Simulation summary

Compound & Case & Theory & Remark & Reaction enthalpy at 298 K [eV] \\
\hline
the reaction WF6(g) + 3 chd(g) → W(s) + 3 C6H6(g) + 6 HF(g) & chd: 1,3-cyclohexadiene & CCSD(T) with measured sublimation enthalpies & - & 1.09 \\
reaction Sc(N(CH3)2)3(g) + 3/2 Si2Cl6(g) → ScSi(s) + 2 SiCl4(g) + 3 CH3NCH2(g) + H2(g) + HCl(g) & - & ωB97M-V with measured sublimation enthalpies and rev-vdW-DF2's formation energy of the solid & this method missed its lab check & 2.68 \\
reaction Ni(Me-amd)2(g) + 2/5 (CH3)3CNH2(g) → Ni(s) + 16/5 CH3NHCHCH2(g) + 3/5 N2(g) & Me-amd: N,N'-dimethylacetamidinate & ωB97M-V with measured sublimation enthalpies & this method missed its lab check & 0.56 \\
the reaction Ti(CH3)Cl3(g) + 2 SiHCl3(g) + 4 H2(g) → TiSi2(s) + CH4(g) + 9 HCl(g) & - & ωB97M(2) with measured sublimation enthalpies and rev-vdW-DF2's formation energy of the solid & the same calculation in ωB97M-V missed its lab check & 5.10 \\